{"compound": "Rh(C₂H₄) on Rh(111)", "method": "rev-vdW-DF2", "shortest bond from adsorbate Rh to surface Rh [Å]": 2.45, "longest Rh-C bond length within the adsorbate [Å]": 2.15, "C-H bond length within the adsorbate [Å]": 1.09, "C-C bond length within the adsorbate [Å]": 1.41}